bare (010) surface of NiSi (space group Pnma, b < a and b < c), N atom (bonded to 2 C and Zr, and to Si of the surface; one of 2 alike) of intact adsorbed ZrCp(NMe2)3, coverage 0.44 per nm² by r2SCAN ΔSCF on r2SCAN+rVV10 geometries (remark: its lab check passed, but had no case like this; the thin slab distorts; the surface is metastable, as it has a lower form; partly dissociated, with a bond stretched by over 18%) → core-level N 1s binding energy (from the Fermi level, calibrated to one measured line) 398.94 eV
Ge(100)-(2×1) slab with one OH at the same end of every dimer in a row and one H at the opposite end, N atom (in C11H24HfN3; bonded to 2 C and Hf; accepting an H bond from O; one of 2 alike) of reacted HfCp(NMe2)3 (turned into C11H24HfN3 (with H from the slab, on O)), coverage 0.78 per nm² by HSE06 ΔSCF on r2SCAN+rVV10 geometries (remark: its lab check passed, but had no case like this; other products may be lower) → core-level N 1s binding energy (from the vacuum level of the adsorbate-free surface, calibrated to one measured line) 401.85 eV
(0001)-oriented β-Si3N4 with surface concentrations of 6.0 × 10¹⁴ NH2/cm² and 6.0 × 10¹⁴ NH/cm², surface N atom (bonded to 2 H and 2 Si; donating 2 H bonds to N; 1.4 Å below the adsorbate-free surface's top heavy atom) beside the adsorbed product of the step N-WCl4* + N2H4 → N-WCl3(NHNH2)* + HCl (earlier: WCl5 binds at N-H and loses Cl as HCl), coverage 0.67 per nm² by r2SCAN ΔSCF on r2SCAN+rVV10 geometries (remark: its lab check passed, but had no case like this; the product may have lower forms) → core-level N 1s binding energy (from the vacuum level of the adsorbate-free surface, calibrated to one measured line) 402.85 eV, core-level N 1s binding-energy shift (relative to the substrate's own line) 2.43 eV, initial-state part of the N 1s shift (relative to the substrate's own line) 1.97 eV, final-state (screening) part of the N 1s shift (relative to the substrate's own line) 0.46 eV
Mo(110) (clean surface), N atom (bonded to 2 C and Ta, and to Mo of the surface; one of 2 alike) of intact adsorbed Ta(NtBu)(NEt2)3, coverage 0.65 per nm² by RPBE ΔSCF on r2SCAN+rVV10 geometries (remark: its lab check passed, but had no case like this) → core-level N 1s binding energy (from the Fermi level, calibrated to one measured line) 398.25 eV
hydroxylated wurtzite-phase ZnO(10-10) carrying 3.0 terminal and 3.0 bridging OH with 3.0 co-adsorbed H2O per nm², N atom (in C6H18N3Sn; bonded to 2 C and Sn; one of 2 alike) of the adsorbed product of the step O-H* + Sn(NMe2)4 → O-Sn(NMe2)3* + HNMe2, coverage 0.75 per nm² by PBEsol ΔSCF on r2SCAN+rVV10 geometries (remark: its lab check passed, but had no case like this; the product may have lower forms) → core-level N 1s binding energy (from the vacuum level of the adsorbate-free surface, calibrated to one measured line) 402.38 eV
bare, unpassivated (10-10) AlN, N atom (bonded to 2 C and Hf, and to Al of the surface; one of 3 alike) of intact adsorbed Hf(NMe2)4, coverage 0.59 per nm² by r2SCAN ΔSCF on r2SCAN+rVV10 geometries (remark: its lab check passed, but had no case like this; partly dissociated, with a bond stretched by over 18%) → core-level N 1s binding energy (from the vacuum level of the adsorbate-free surface, calibrated to one measured line) 403.56 eV, core-level N 1s binding-energy shift (relative to the substrate's own line) 2.45 eV, initial-state part of the N 1s shift (relative to the substrate's own line) 1.94 eV, final-state (screening) part of the N 1s shift (relative to the substrate's own line) 0.51 eV
α-cristobalite SiO2(101) surface with 4.9 single silanol groups per nm², N atom (in C9H17N2O3Zr; bonded to 2 C and Zr; one of 2 alike) of the adsorbed product of the step O-Zr(C5H5)(NMe2)2* + O3 → O-Zr(NMe2)2(C5H5O3)* (earlier: ZrCp(NMe2)3 binds at O-H and loses NMe2 as HNMe2), coverage 0.61 per nm² by r2SCAN ΔSCF on r2SCAN+rVV10 geometries (remark: its lab check passed, but had no case like this; the product may have lower forms) → core-level N 1s binding energy (from the vacuum level of the adsorbate-free surface, calibrated to one measured line) 403.27 eV
bare cubic TaN(100), distorted, surface N atom (bonded to 5 Ta, and to Ru of the adsorbate; 0.8 Å below the adsorbate-free surface's top heavy atom) beside intact adsorbed RuO4, coverage 0.65 per nm² by PBEsol ΔSCF on r2SCAN+rVV10 geometries (remark: its lab check passed, but had no case like this; the thin slab distorts; the surface is metastable, as it has a lower form; partly dissociated, with a bond stretched by over 18%; may be in another magnetic state; the slab is probably too thin, so it may be 0.4 eV off; a bond of the surface opens) → core-level N 1s binding energy (from the Fermi level, calibrated to one measured line) 397.72 eV, core-level N 1s binding-energy shift (relative to the substrate's own line) -0.92 eV
GaN(10-10), with one NH2 on each top Ga and one H on each top N, surface N atom (bonded to 3 H and Ga; donating an H bond to F, donating an H bond to N; 0.1 Å above the adsorbate-free surface's top heavy atom) beside reacted HF (split into F (with no bond to the surface) and H (on N)), coverage 1.01 per nm² by r2SCAN ΔSCF on r2SCAN+rVV10 geometries (remark: its lab check passed, but had no case like this; other products may be lower) → core-level N 1s binding energy (from the vacuum level of the adsorbate-free surface, calibrated to one measured line) 403.87 eV, core-level N 1s binding-energy shift (relative to the substrate's own line) 2.80 eV, initial-state part of the N 1s shift (relative to the substrate's own line) 1.05 eV, final-state (screening) part of the N 1s shift (relative to the substrate's own line) 1.75 eV
bare, unpassivated (100) TiN, N atom (in C4H13N2Si; bonded to 2 C and Si) of the adsorbed product of the step SiH(NMe2)3 → SiH(NMe2)2* + NMe2*, coverage 0.86 per nm² by RPBE ΔSCF on r2SCAN+rVV10 geometries (remark: its lab check passed, but had no case like this; the program warned about the relaxation's electronic state; the product may have lower forms; the hole is probably overscreened in this small cell) → core-level N 1s binding energy (from the Fermi level, calibrated to one measured line) 399.02 eV, core-level N 1s binding-energy shift (relative to the substrate's own line) 1.80 eV
hydroxylated m-ZrO2(-111) at a bridging OH coverage of 4.5 nm⁻², N atom (in C12H29N3Ta; bonded to 2 C and Ta; N-C 1.47 to 1.48 Å, N-Ta 2.03 Å) of the adsorbed product of the step O-H* + Ta(NtBu)(NEt2)3 → O-Ta(NtBu)(NEt2)2* + HNEt2, coverage 0.75 per nm² by PBEsol ΔSCF on r2SCAN+rVV10 geometries (remark: its lab check passed, but had no case like this; the product may have lower forms) → core-level N 1s binding energy (from the vacuum level of the adsorbate-free surface, calibrated to one measured line) 402.77 eV
nitrided SiO2 on the (11-20) face of 4H-SiC, N atom (bonded to 1 H at 1.03 Å and 3 Si at 1.84 to 1.90 Å; bonded to the added H; 0.8 Å into the 4H-SiC from the interface) at interstitial H (charge +1; 0.1 Å into the amorphous SiO2 from the interface) in a stack by r2SCAN ΔSCF on HSE06 geometries (remark: atoms' shifts narrowly missed their lab check; one small model of the interface) → core-level N 1s binding energy (from the valence band maximum of 4H-SiC, calibrated to one measured line) 399.34 eV
Ru(0001) (clean surface), N atom (bonded to C and W, and to 2 Ru of the surface) of intact adsorbed W(NtBu)2(NMe2)2, coverage 0.63 per nm² by r2SCAN ΔSCF on r2SCAN+rVV10 geometries (remark: its lab check passed, but had no case like this; partly dissociated, with a bond stretched by over 18%; at best metastable, as a reacted form is lower) → core-level N 1s binding energy (from the Fermi level, calibrated to one measured line) 397.06 eV
HfO2 (amorphous) contacted on both sides by TiN(001), N atom (bonded to 6 Ti at 2.08 to 2.11 Å; 3.0 Å from the defect's centre; 2.1 Å into the electrode from the electrode's other outer plane) at O on N's site (4.2 Å into the electrode from the electrode's outer plane) in a stack by PBEsol ΔSCF on r2SCAN geometries (remark: atoms' shifts narrowly missed their lab check; one small model of the interface; the stack has a lower, rebuilt form) → core-level N 1s binding energy (from the Fermi level, calibrated to one measured line) 397.62 eV, core-level N 1s binding-energy shift (relative to the mean line inside the electrode without the defect) 0.26 eV, initial-state part of the N 1s shift (relative to the mean line inside the electrode without the defect) 0.18 eV, final-state (screening) part of the N 1s shift (relative to the mean line inside the electrode without the defect) 0.08 eV
TiN(111)–orthorhombic Hf0.5Zr0.5O2–TiN(111) sandwich structure with its oxygen content raised by 5.6 atoms/nm², N atom (bonded to 5 Ti at 2.01 to 2.17 Å and 1 La at 2.37 Å; bonded to the added La; 1.2 Å into the electrode from the electrode's outer plane that the polarization points towards) at La on Ti's site (0.3 Å outside the electrode's outer plane that the polarization points towards) in a stack by r2SCAN ΔSCF (remark: atoms' shifts narrowly missed their lab check; one small model of the interface; the oxide has a head-to-head domain wall) → core-level N 1s binding energy (from the Fermi level, calibrated to one measured line) 397.01 eV, core-level N 1s binding-energy shift (relative to the mean line inside the electrode without the defect) 0.03 eV
Cu(111) (clean surface), N atom (bonded to 2 C and Mo, and to Cu of the surface; one of 2 alike) of intact adsorbed Mo(NtBu)2(NMe2)2, coverage 0.67 per nm² by PBEsol ΔSCF on r2SCAN+rVV10 geometries (remark: its lab check passed, but had no case like this) → core-level N 1s binding energy (from the Fermi level, calibrated to one measured line) 398.75 eV
amino-functionalized (001) facet of monoclinic-phase HfO2, carrying 3.8 NH2 bridges and 3.8 OH bridges per nm², surface N atom (bonded to 2 H, and to W of the adsorbate; 3.4 Å above the adsorbate-free surface's top heavy atom) beside reacted WF6 (split into F5H2NW (with NH2 from the slab, on Hf and O) and F (on Hf)), coverage 0.95 per nm² by PBEsol ΔSCF on r2SCAN+rVV10 geometries (remark: its lab check passed, but had no case like this; the surface is metastable, as it has a lower form; other products may be lower; less sure, as electrons probably drifted into a level that the hole pulls down) → core-level N 1s binding energy (from the vacuum level of the adsorbate-free surface, calibrated to one measured line) 403.04 eV
Ta(110) (clean surface), N atom (in NH; bonded to H, and to 4 Ta of the surface) of the adsorbed product of the step NH2* → NH* + H* (earlier: NH2 is adsorbed alone), coverage 0.81 per nm² by PBEsol ΔSCF on r2SCAN+rVV10 geometries (remark: the product may have lower forms) → core-level N 1s binding energy (from the Fermi level, calibrated to one measured line) 397.53 eV
amorphous Ta2O5 with 4.7 OH groups/nm², N atom (in C8H19N2Ta; bonded to 2 C and Ta) of the adsorbed product of the step O-H* + O-Ta(NtBu)(NEt2)2* → (O)2Ta(NtBu)(NEt2)* + HNEt2 (earlier: Ta(NtBu)(NEt2)3 binds at O-H and loses NEt2 as HNEt2), coverage 0.79 per nm² by r2SCAN ΔSCF on r2SCAN+rVV10 geometries (remark: its lab check passed, but had no case like this; one small patch, and a learned potential made the glass; the surface is metastable, as it has a lower form; the product may have lower forms) → core-level N 1s binding energy (from the vacuum level of the adsorbate-free surface, calibrated to one measured line) 402.41 eV
Si(100)-(2×1), with one OH and one H on each dimer, and every OH on the same side of the row, N atom (in a molecule with no bond to the surface; bonded to 2 N; accepting an H bond from O) of intact adsorbed benzotriazole, coverage 0.85 per nm² by PBEsol ΔSCF on r2SCAN+rVV10 geometries (remark: its lab check passed, but had no case like this; the surface is metastable, as it has a lower form; less sure, as electrons probably drifted into a level that the hole pulls down) → core-level N 1s binding energy (from the vacuum level of the adsorbate-free surface, calibrated to one measured line) 405.87 eV
monoclinic-phase HfO2(001) capacitor with TaN(001) electrodes, N atom (bonded to 1 Ta at 1.97 Å and 2 Hf at 2.02 to 2.08 Å; 0.2 Å from the defect's centre; 1.9 Å into the monoclinic HfO2(001) from the electrode's outer plane) at an O vacancy (2.0 Å into the monoclinic HfO2(001) from the electrode's outer plane) in a stack by PBEsol ΔSCF on r2SCAN geometries (remark: atoms' shifts narrowly missed their lab check; one small model of the interface; the stack has a lower, rebuilt form; atoms move off their sites) → core-level N 1s binding energy (from the Fermi level, calibrated to one measured line) 396.82 eV, core-level N 1s binding-energy shift (relative to the mean line inside the electrode without the defect) -1.19 eV, initial-state part of the N 1s shift (relative to the mean line inside the electrode without the defect) -1.41 eV, final-state (screening) part of the N 1s shift (relative to the mean line inside the electrode without the defect) 0.22 eV
hydroxylated β-Ga2O3(010), with 5.8 terminal OH and 5.8 bridging OH per nm², N atom (in NH2; bonded to 2 H, and to Ga of the surface; accepting an H bond from O) of the adsorbed product of the step OH* + NH3 → NH2* + H2O, coverage 0.73 per nm² by r2SCAN ΔSCF on r2SCAN+rVV10 geometries (remark: its lab check passed, but had no case like this; the product may have lower forms) → core-level N 1s binding energy (from the vacuum level of the adsorbate-free surface, calibrated to one measured line) 403.13 eV
monoclinic HfO2(010) between Pt(111) electrodes, added N atom (bonded to 3 Pt at 2.03 to 2.11 Å and 2 Hf at 2.36 to 2.74 Å; 1.2 Å outside the electrode's outer plane) at interstitial N (1.2 Å outside the electrode's outer plane) in a stack by LAK ΔSCF on r2SCAN geometries (remark: atoms' shifts narrowly missed their lab check; one small model of the interface; the oxide's binding energies are probably too high) → core-level N 1s binding energy (from the Fermi level, calibrated to one measured line) 397.18 eV
amorphous InGaZnO4 with an amorphous SiO2 overlayer, added N atom (bonded to 1 Si at 1.74 Å, 1 Ga at 1.94 Å, 1 Zn at 2.00 Å and 1 In at 2.17 Å; at the interface) at an O vacancy with added N (charge -1; at the interface) in a stack by HSE06 ΔSCF (remark: atoms' shifts narrowly missed their lab check; one small model of the interface; includes a wider rearrangement of the stack) → core-level N 1s binding energy (from the valence band maximum of amorphous InGaZnO4, calibrated to one measured line) 394.28 eV
nitrided SiO2 on Si(001), N atom (bonded to 3 Si at 1.73 to 1.83 Å; 3.2 Å from the defect's centre; 0.3 Å into the amorphous SiO2 from the interface) at a Si dangling bond (backed by three Si) with N in place of the Si (charge 0; 1.8 Å into the Si from the interface) in a stack by PBEsol ΔSCF on HSE06 geometries (remark: atoms' shifts narrowly missed their lab check; one small model of the interface) → core-level N 1s binding energy (from the valence band maximum of Si, calibrated to one measured line) 398.02 eV
amorphous InGaZn4O7 with an amorphous HfO2 overlayer, added N atom (bonded to 1 Ga at 1.83 Å and 3 Zn at 1.99 to 2.05 Å; 1.9 Å into the amorphous InGaZn4O7 from the interface) at an O vacancy with 2 N in place of 2 O beside it (charge +6; 1.3 Å into the amorphous InGaZn4O7 from the interface) in a stack by r2SCAN ΔSCF on HSE06 geometries (remark: atoms' shifts narrowly missed their lab check; one small model of the interface; includes a wider rearrangement of the stack; an unsure alignment; atoms move off their sites; the defect has rebonded away from its first site) → core-level N 1s binding energy (from the valence band maximum of amorphous InGaZn4O7, calibrated to one measured line) 395.67 eV
W(110) (clean surface), N atom (bonded to 2 C and Sn; one of 2 alike) of intact adsorbed Sn(NMe2)4, coverage 0.88 per nm² by PBEsol ΔSCF on r2SCAN+rVV10 geometries (remark: its lab check passed, but had no case like this; at best metastable, as a reacted form is lower) → core-level N 1s binding energy (from the Fermi level, calibrated to one measured line) 397.73 eV